compound & case & method & remark & result \\
\hline
amorphous InGaZnO4 (cooled at 270 K/ps) & In atom (bonded to 6 O; 2.79 Å from the defect) at an O vacancy (charge +2; the missing O was bonded to 1 In and 2 Ga; nearest metals Ga at 2.0 Å, In at 2.1 Å, In at 2.8 Å, Ga at 3.0 Å and Ga at 3.1 Å) & HSE06 on r²SCAN geometries & such values missed their lab check, which had only other elements; a learned potential made the glass & ¹¹⁵In quadrupolar coupling constant C_Q 55 MHz \\
amorphous InZnO_x (In/Zn = 2/1) & In atom (neighbours O at 2.04, 2.05, 2.10, 2.13 and 2.22 Å; nearest metal In at 3.12 Å), quenched, defect-free, sample ID 8 & r²SCAN ΔSCF & not checked against measurements; a learned potential made the glass & ΔBE(In 3d) relative to the In mean in the defect-free film 0.34 eV \\
a free-standing (101) film of 6 cation layers cut from anatase (I41/amd) TiO2 & 2×1 cell, bare, doped with 1 Mg for Ti and 1 O vacancy per 39 Å² cell, dopants in the second cation layer & r²SCAN on r²SCAN+rVV10 geometries & not checked against measurements & solution energy (taking up rock-salt MgO and giving off rutile TiO2) 1.366 eV per Mg; change in vacuum-level offset upon doping (face nearer the dopants minus far face) -0.37 eV \\
reaction of F⁻ and NH$_{4}$⁺ with GeH(GeH$_{3}$)(OH)-GeH$_{3}$ in water breaking the Ge-Ge bond (cluster model of Ge) & adduct-free direct pathway, 1 M etchant as a preformed complex, 3 added explicit waters & PBE0-D3(BJ)/SMD//B3LYP-D4 & this method missed its lab check; the change with temperature is unreliable; ωB97M-V's barriers for Ge and SiGe are far above those from measured etch rates & log₁₀(k$_{TST}$/s⁻¹) per bond (80 °C, [preassociated etchant] = 1 M) -7.7 \\
monoclinic zirconium(IV) oxide & (Hf$_{Zr}$–Ga$_{Zr}$) defect complex, charge 0, spin 1/2, about C1 symmetry, nucleus: Zr with 7 O at 2.03 to 2.28 Å, 2.28 Å from the atom with the most spin & DD-PBE0 on HSE06 geometries & a lower, rearranged state exists; the isotropic part is numerically unsure by about 3 MHz; the isotropic part lacks core polarization & ⁹¹Zr isotropic hyperfine coupling constant 9.21 MHz \\
second activated complex formed as water breaks the In–P bond of In(OH)$_{2}$(H$_{2}$O)-PH$_{2}$ (a cluster mimicking InP) in an aqueous medium & no further explicit waters, etchant at 1 mol/L, hydrolysis; at this point: In-P breaks & B3LYP-D4/C-PCM & - & In–P distance to the leaving group 3.825 Å; unsigned wavenumber of the imaginary mode 43 cm-1 \\
diamond cubic elemental silicon & (Sn$_{Si}$–Se$_{Si}$) defect complex, charge +1, spin 1/2, about C3v symmetry, nucleus: Se with 3 Si at 2.51 Å and 1 Sn at 2.71 Å, part of the defect, 2.51 Å from the atom with the most spin & HSE06 & probably depends on the cell's size; the isotropic part lacks core polarization; in a test radical the isotropic part was over 25% off the all-electron value & principal value of A(⁷⁷Se) with the smallest absolute value 1655 MHz; selenium-77 hyperfine interaction tensor eigenvalue with the second-largest absolute value 1655 MHz; principal value of A(⁷⁷Se) with the largest magnitude 1678 MHz \\
interstitial O near the interfaces of SiO$_{2}$ on 4H-SiC(0001) and (000-1) & 2.2 Å into the 4H-SiC from interface 2, the C face, (000-1), of 4H-SiC against SiO2, bonded to 3 Si at charge +2, bonded to 1 C + 2 Si at charge -2 & HSE06 & one site in one model; includes a wider rearrangement of the stack; involves a charge that breaks a bond of the interface's own; the defect moves or rebonds away from this site; its depth differs with its charge; this method missed its lab check; includes rebonding & vertical transition level for charge +1 to 0 above the VBM of 4H-SiC 2.43 eV; energy gained by relaxing the defect in charge state 0 from the geometry of charge state +1 0.77 eV; 1D configuration coordinate offset ΔQ, charge states +1/0 13.8 amu^½ Å \\